First-principles data

r²SCAN+rVV10 with HSE06 band edges predicts that antisite barium on the silver sublattice in BaAgAs [P6₃/mmc, hexagonal] (in the growth that favours it most) has a formation energy for E_F in the middle of the band gap of 2.09 eV.
r²SCAN+rVV10 with HSE06 band edges gives a vacant sulfur site in K₂ThSeS₂ [C2/m, monoclinic] (in the growth that favours it most) (remark: further charges may be stable) a formation energy for E_F in the middle of the band gap of 0.31 eV.
r²SCAN with HSE06 band edges predicts that a vacant sulfur site in Li₂SrGeS₄ [I4̄2m, tetragonal] (in the growth that favours it most) (remark: further charges may be stable) has a formation energy for E_F in the middle of the band gap of 1.40 eV.
r²SCAN with HSE06 band edges gives lithium substituting for calcium in Ca₂Al₂Hf₂O₉ [Pbcn, orthorhombic] (in the growth that favours it most) (remark: further charges may be stable) a formation energy for E_F in the middle of the band gap of 0.27 eV.